| compound | symmetry | functional | result |
|---|---|---|---|
| HfZrO4 | P21/c | DFT-r2SCAN | magnetization M 0.00 μB/atom |
| MnFe2Si3 | Cmmm | DFT-r2SCAN | density 6.76 g/cm³; energy relative to the most stable decomposition products 81 meV/atom; cohesive energy of the solid 4.66 eV atom⁻¹; D(EF) 0.36 per eV per atom |
| rhombohedral CdAlSbTe | R3m | HSE06+D3 | calculated energy band gap 2.01 eV |
| Sc2Hf5NbN8 | P4/mmm | DFT-r2SCAN | magnetization M 0.00 μB/atom |